NSbSr₄Te (space group No. 63) by r2SCAN + SOC (remark: The undoped crystal's own electrons and holes change the coefficient by 10 μV/K or more up to 10¹⁹ per cm³ at 900 K, and the second set's often at heavier doping and lower temperature too. Those values hang on the gap, and on giving electrons and holes the same relaxation time. r2SCAN usually makes a gap too narrow. HSE06 gives these bands a gap of 1.09 eV) => relaxation-time-normalized electrical conductivity of the undoped crystal parallel to the a axis at 600 K 0.0056 ×10¹⁸ per Ω m s, relaxation-time-normalized electrical conductivity of the undoped crystal parallel to the a axis at 900 K 0.10 ×10¹⁸ per Ω m s, conductivity-to-relaxation-time ratio (undoped, b direction, 600 K) 0.0017 ×10¹⁸ per Ω m s, conductivity-to-relaxation-time ratio (undoped, b direction, 900 K) 0.029 ×10¹⁸ per Ω m s, intrinsic c-axis conductivity per unit relaxation time (σc/τ) at T = 600 K 0.0057 ×10¹⁸ per Ω m s, intrinsic c-axis conductivity per unit relaxation time (σc/τ) at T = 900 K 0.11 ×10¹⁸ per Ω m s